Simulation summary

* InSbSeTe2, two-dimensional crystal, +6% in-plane biaxial strain: WC (remark: doubtful) ionization energy 5.54 eV
* HfZr2Se6, two-dimensional crystal: PBEsol ionization energy 5.50 eV
* ZrSSe, two-dimensional crystal: HSE06+SOC (remark: doubtful) ionization energy 6.24 eV
* molybdenum disulphide, two-dimensional crystal, uniaxial Δa/a_0 = -2%, with a the shortest lattice vector: PBE+SOC ionization energy 5.85 eV
* nickel(II) bromide, two-dimensional crystal, in-plane uniaxial ε = +2%, ⊥ shortest lattice translation, other dimensions kept constant: PBE ionization energy 5.89 eV
* gallium(II) telluride, two-dimensional crystal: MS2 ionization energy 5.47 eV
* germanium monoselenide, two-dimensional crystal, uniaxial Δa/a_0 = +2.25%, with a the shortest lattice vector: r²SCAN ionization energy 4.50 eV
* tin(II) telluride, two-dimensional crystal: PBEsol ionization energy 4.73 eV
* germanium monotelluride, two-dimensional crystal, +1% in-plane biaxial strain: PBE+SOC ionization energy 4.08 eV
* BiSbSe2Te, two-dimensional crystal: PBE0@PBE ionization energy 6.18 eV
* SnSb2S2Te2, two-dimensional crystal, +1% in-plane biaxial strain: revPBE (remark: doubtful) ionization energy 4.47 eV
* Ge4SSeTe2, sheet, +0.8% biaxial strain in its plane: rev-vdW-DF2 ionization energy 4.72 eV
* tin(IV) sulfide, two-dimensional crystal: LDA ionization energy 6.46 eV
* palladium ditelluride, two-dimensional crystal, +2% in-plane biaxial strain: PBEsol ionization energy 5.23 eV
* GeBi2Se2Te2, two-dimensional crystal: rev-vdW-DF2 (remark: doubtful) ionization energy 5.39 eV
* Mo3S5Te, two-dimensional crystal: PBEsol (remark: doubtful) ionization energy 5.27 eV